DFT results

r²SCAN run on Mg₂OS (I4̄2d) finished: theoretical smallest valence-to-conduction band gap at the same k-point = 3.412 eV
GGA-PBEsol run on Ru₆AlSi (P4/mmm) finished: mean atomic volume = 13 Å³/atom
r2SCAN+rVV10+SOC run on Mo6SnGa (P4/mmm) finished: theoretical bandgap = 0.0 eV
MACE-MPA-0 (machine-learned potential) run on CaCoRuGe₂ (I4̄m2) finished: E_f = -0.5 eV/atom
revTPSS run on rutile VO2 (P42/mnm), -0.75% uniaxial strain along [110] finished: theoretical bandgap = 0.0 eV [measured: unstrained VO2 (monoclinic M1, P21/c): band gap = 0.7 eV (approximate, insulating phase below 68 C)]
MN15-L run on Ca₂Al₂Te₅ (P3̄m1) finished: electron band mass = 0.36 m_0
r²SCAN run on CuHg₂GaS₄ (Fmm2) finished: mean atomic volume = 22 Å³/atom
MACE-MPA-0 (machine-learned potential) run on Ti₄NiAu₃ (P4/mmm) finished: E_f = -0.3 eV/atom
PET-OMat-S (machine-learned potential) run on Ta₄RuCo₄Ni (P4/mmm) finished: mean atomic volume = 14 Å³/atom
PET-OMAD-S (machine-learned potential) run on Ta₄CdC₃ (P6₃/mmc) finished: E_f = -0.6 eV/atom
GGA-PBEsol run on Bi3Se2S2 (C2/m) finished: mean atomic volume = 29 Å³/atom
GGA-PBEsol run on CoFe₃PdNi₃ (Imm2) finished: density = 9.279 g cm⁻³, mean nearest-neighbour distance = 2.488 Å, a = 3.548 Å, b-axis lattice constant = 3.557 Å, lattice parameter c = 14.44 Å, mean Co-site bond distance (CN = 12) = 2.521 Å
BEEF-vdW run on Li2MnCl4 (I-4), spins parallel finished: net magnetic moment μ = 0.7 Bohr magnetons per atom
MS0 run on CsCl-type indium monoselenide finished: DOS near EF (about ±0.2 eV) = 0.334 states/eV per atom, mean Fermi velocity ⟨vF⟩ = 8.712 10⁵ m/s
PET-MAD-S 1.6 (machine-learned potential) run on ZrPd₆Bi (P4/mmm) finished: E_f = -0.6 eV/atom
SCAN run on Tl₅AuO₂Se (P4/mmm) finished: theoretical bandgap = 0.0 eV
HSE run on Mo₄AlGeC₂ (P6̄m2), -1.2% biaxial strain in the (10-10) plane finished: theoretical bandgap = 0.0 eV
r²SCAN run on TiMoRu₂ (P4/mmm), -0.8% biaxial strain in the (100) plane finished: mean Fermi velocity ⟨vF⟩ = 4.487 10⁵ m/s, strain energy = 3.008 meV per atom, average in-plane stress (tensile positive) = -3.825 GPa
PET-OMat-S (machine-learned potential) run on Ta₃Nb₃W₄Mo₄ (Cmmm) finished: E_f = -0.1 eV/atom
r²SCAN run on MnCo3Ga2 (P-3m1), +2.4% uniaxial strain along [1-100], other dimensions held (remark: doubtful) finished: spin polarization near EF = 16.09 %
HSE run on Sc₃TiO (Pm3̄m) (remark: not the ground state; without LO-TO splitting) finished: highest-frequency Γ mode without LO–TO splitting = 356 cm⁻¹
LDA run on Fe₂Co₃Ge (P3̄m1) finished: E_f = -0.1 eV/atom
WC run on Pd₆NiAu (P4/mmm), no spin (remark: doubtful: it includes the strain energy of another functional's geometry) finished: ΔE relative to the ferromagnetic (FM) start = 75.44 meV per Ni atom
GGA-PBEsol run on MoRuSi (Pnma) finished: E_f = -0.4 eV/atom